Calculated properties

PBEsol predicts that a free-standing 2D crystal of VSn$_2$SSe$_5$ has a N(E) within ~0.4 eV of E$_F$ of 0.391 states/eV per atom.